Calculated properties

| crystal | case | method | remark | log10 of an upper bound on the high-pressure rate constant in s⁻¹ (200 °C) | log10 of an upper bound on the high-pressure rate constant in s⁻¹ (300 °C) | log10 of an upper bound on the high-pressure rate constant in s⁻¹ (400 °C) |
|---|---|---|---|---|---|---|
| the gas-phase reaction GeCl2(NMe2)2 → GeCl(NMe2)2 + Cl | - | a collision-limit estimate on PBE0-D3(BJ) | not checked against measurements | -25.1 | -17.7 | -12.4 |
| gas-phase reaction Ag(hfac) → Ag + hfac | hfac: hexafluoroacetylacetonato | a collision-limit estimate on CCSD(T)//PBE0-D3(BJ) | not checked against measurements | -13.9 | -8.4 | -4.6 |
| gas-phase reaction [AlH2(NMe2)]2 → 2 AlH2(NMe2) | - | a collision-limit estimate on CCSD(T)//PBE0-D3(BJ) | not checked against measurements | -5.7 | -1.4 | 1.7 |
| gas-phase reaction SbH2F → SbH2 + F | - | a collision-limit estimate on ωB97M-V//PBE0-D3(BJ) | not checked against measurements | -30.0 | -21.9 | -16.2 |
| gas-phase reaction [InMe2(OiPr)]2 → 2 InMe2(OiPr) | - | a collision-limit estimate on ωB97M(2)//PBE0-D3(BJ) | not checked against measurements | -2.8 | 1.3 | 4.2 |
| gas-phase reaction Y(triaz)3 → Y(triaz)2 + triaz | triaz: 1,3-diisopropyltriazenido | a collision-limit estimate on PBE0-D3(BJ) | not checked against measurements; the functionals disagree widely | -28.1 | -19.0 | -12.6 |
| gas-phase reaction Zr(NMe2)3(OMe) → Zr(NMe2)2(OMe) + NMe2 | - | a collision-limit estimate on r2SCAN-D4//PBE0-D3(BJ) | not checked against measurements | -17.4 | -10.9 | -6.3 |
| gas-phase reaction MoCp(CO)2(NO) → MoCp(CO)(NO) + CO | - | a collision-limit estimate on ωB97M(2)//PBE0-D3(BJ) | not checked against measurements; a ground state's spin is unsure | -5.0 | -1.0 | 1.9 |
| the gas-phase reaction BCl2(NiPr2) → BCl2 + NiPr2 | - | a collision-limit estimate on PBE0-D3(BJ) | not checked against measurements | -33.6 | -24.1 | -17.5 |
| gas-phase reaction Si(NMe2)3(OCH2CF3) → Si(NMe2)3 + OCH2CF3 | - | a collision-limit estimate on ωB97M(2)//PBE0-D3(BJ) | not checked against measurements | -36.6 | -26.5 | -19.4 |
| gas-phase reaction GaCp → Ga + Cp | - | a collision-limit estimate on PBE0-D3(BJ) | not checked against measurements | -20.8 | -14.1 | -9.4 |
| gas-phase reaction [AlH2I]2 → 2 AlH2I | - | a collision-limit estimate on ωB97M(2)//PBE0-D3(BJ) | not checked against measurements | 5.0 | 7.4 | 9.1 |
| gas-phase reaction Mg(vinyl)Cl → MgCl + vinyl | - | a collision-limit estimate on r2SCAN-D4//PBE0-D3(BJ) | not checked against measurements | -11.8 | -6.7 | -3.1 |
| gas-phase reaction Cr(CO)5(N2) → Cr(CO)4(N2) + CO | - | a collision-limit estimate on ωB97M(2)//PBE0-D3(BJ) | not checked against measurements | -0.7 | 2.7 | 5.1 |
| gas-phase reaction MgI → Mg + I | - | a collision-limit estimate on r2SCAN-D4//PBE0-D3(BJ) | not checked against measurements | -9.7 | -5.6 | -2.7 |
| gas-phase reaction ScCl3(AsH3) → ScCl3 + AsH3 | - | a collision-limit estimate on r2SCAN-D4//PBE0-D3(BJ) | not checked against measurements | 8.8 | 10.2 | 11.2 |